Computed values

[r2SCAN] Fe5SiB2 (space group I4/mcm, no. 140): formation energy = -0.27 eV/atom
[r²SCAN+rVV10] BaCaCdSb2 (space group Cmc21): D_calc = 5.40 g/cm3, signed distance to the hull of all other phases (positive above) = -50 meV atom⁻¹, cohesive energy = 3.34 eV/atom